Computed values

Compound, Space group, System, Functional, Remark, Result
wurtzite aluminum nitride, P6₃mc, "oxygen–zirconium complex (O_N–Zr_Al), charge +1, spin 1/2, about Cs symmetry, nucleus: Al with 4 N at 1.87 to 1.90 Å, 3.3 Å from the atom with the most spin", HSE06, -, quadrupole coupling eQVzz/h of ²⁷Al -2.16 MHz; field-gradient asymmetry η 0.53; net spin on the atom (in its Voronoi cell) 0.015 electrons; net s spin on the atom (in its PAW sphere) 0.002 electrons; net p spin on the atom (in its PAW sphere) 0.003 electrons; net d spin on the atom (in its PAW sphere) 0.002 electrons
α-alumina, R3̄c, "gold at an interstitial site, charge 0, spin 1/2, about C1 symmetry, nucleus: Al with 5 O at 1.79 to 1.95 Å, 2.28 Å from the atom with the most spin", r²SCAN on HSE06 geometries, this charge is never the stable one, quadrupole coupling eQVzz/h of ²⁷Al -9.45 MHz; net spin on the atom (in its Voronoi cell) 0.059 electrons